{"compound": "LiAuCuAl", "space_group": "#216", "method": "DFT-PBEsol", "volume per atom [Å³ per atom]": 13.6}
{"compound": "Bi3AlO6", "space_group": "Imm2", "method": "MACE-MPA-0 (machine-learned potential)", "volume per atom [Å³ per atom]": 15.0}
{"compound": "V2AlC MAX phase", "space_group": "P63/mmc", "method": "rVV10", "volume per atom [Å³ per atom]": 12.1}
{"compound": "CdZnS2", "space_group": "Ima2", "system": "-4.5% biaxial strain in the (100) plane", "method": "DFT-PBE", "volume per atom [Å³ per atom]": 21.9}